Calculated properties

Task: estimate the rev-vdW-DF2 result for CdPbO2 in P4mm, No. 99 (at 6 GPa).
Answer: hole mass (harmonic mean over directions) 0.387 m_e